First-principles data

- Al2O3(0001) (α phase, clean surface), surface Al atom (bonded to 3 O, and to O of the adsorbate; 0.3 Å above the adsorbate-free surface's top heavy atom) beside intact adsorbed COS, adsorption density 0.73 nm⁻²: HSE06 ΔSCF on r2SCAN+rVV10 geometries (remark: its lab check passed, but had no case like this) Al 2p3/2 core-level shift with respect to the substrate line 0.28 eV
- AlN(0001), with three F for every four top Al atoms, surface Al atom (bonded to 3 N and F; 1.8 Å below the adsorbate-free surface's top heavy atom; Al-N 1.87 to 1.93 Å, Al-F 1.91 Å) beside intact adsorbed Hf(NMe2)4, coverage 1.00 per nm²: PBEsol ΔSCF on r2SCAN+rVV10 geometries (remark: its lab check passed, but had no case like this; the slab has an unscreened polarization field; partly dissociated, with a bond stretched by over 18%; the slab's own field lowers the top's lines by roughly 0.55 eV against the substrate's; a bond of the surface opens) Al 2p3/2 core-level shift with respect to the substrate line 0.69 eV